Calculated properties

With r²SCAN+rVV10, we obtain for Ca4MgSn3 (I4/mcm) a modulus of rigidity (G) of 21 GPa and a Young modulus of 53 GPa.

With r2SCAN meta-GGA, we obtain for As7In8Sb (F-43m) a modulus of rigidity (G) of 28 GPa and a Young modulus of 71 GPa.